We ran r2SCAN+D3(BJ) on W4S5Se3 (space group P3m1) and found that its lowest optical phonon at the zone centre (negative if imaginary) is 16.79 cm⁻¹.
When Pb2ZnSeTe2 (space group I-4m2, #119) is calculated with HISS, the volume is 37.7 Å³ per atom.